First-principles data

| Compound | Symmetry | Case | Functional | Remark | Result |
|---|---|---|---|---|---|
| BC15 | - | two-dimensional crystal, close pair | HSE06+D3(BJ) | - | computed width of the largest electronic gap close to EF 1.409 eV; computed highest occupied to lowest unoccupied eigenvalue gap 1.409 eV |
| ZnSnN2(11-20) | R3m, rhombohedral | 3.4 Å film | GGA-PBE | - | computed Eg^dir 1.060 eV |
| ordered NbW0.5Mo0.5Se4 | Pmm2, orthorhombic | neutral selenium vacancy (next to 2 Mo and 1 Nb), 24-atom cell, from the pure elements | r2SCAN+D3(BJ) | doubtful: the cells may differ in a second way, such as a distortion that only some of them made, so their differences needn't come from the stated change | ΔEf 3.1 eV |
| ZrTa2C3 | P-3m1, trigonal | - | PET-OMAD-S (machine-learned potential) | - | ΔEf -0.8 eV/atom |
| ScYO3 | Cm, monoclinic | - | MACE-MPA-0 (machine-learned potential) | - | atomic volume 14 Å³ per atom |
| ZrSn3Se8 | P-3m1 | - | PBE+D3(BJ) | - | a-axis length 7.643 Å; cell length c 5.983 Å; density 5.921 g/cm³; average distance from each atom to its closest neighbor 2.708 Å; mean spacing of neighbouring layers 5.983 Å |
| half-Heusler NiMnSb(110) | F-43m, cubic | 4.2 Å film | GGA-PBE | - | average distance from each atom to its closest neighbor 2.431 Å; geometric slab thickness excluding atomic radii 2.350 Å; smallest interatomic separation 2.372 Å |
| Al5In3P6As2 | C2 | - | GGA-PBE | - | ΔEf -0.4 eV/atom |